compound; space group; method; average Bader charge of Rb [e]; average Bader charge of U [e]; average Bader charge of Np [e]; average Bader charge of S [e]
NpRb₃S₆U₂; C2/m, no. 12; r2SCAN+rVV10; 0.79; 1.93; 1.85; -1.35